At the HSE06 hybrid DFT level, FeSbTe in Pmn2₁, no. 31 shows a theoretical E_g of 0.00 eV.

According to HSE06 hybrid DFT, CeP2 in Cc has a theoretical E_g of 0.98 eV.

At the HSE06 hybrid DFT level, Li₂NiGaO₄ in P2/m, no. 10 shows a theoretical E_g of 1.81 eV.

According to HSE06 hybrid DFT, C₁₉H₁₁NO₂RuS in P1̄, no. 2 has a theoretical E_g of 3.22 eV.

At the r2SCAN+U level, AcCdCr2O8 in I-4m2 shows a theoretical E_g of 0.28 eV.

At the HSE06 hybrid DFT level, Pb₇TeO₁₃ in R3m, no. 160 shows a theoretical E_g of 2.14 eV.

At the r2SCAN meta-GGA level, Y₄Ag₃Au in P4/mmm, no. 123 shows a theoretical E_g of 0.00 eV.

At the HSE06 hybrid DFT level, CaMg₂TeO₆ in R3, no. 146 shows a theoretical E_g of 5.00 eV.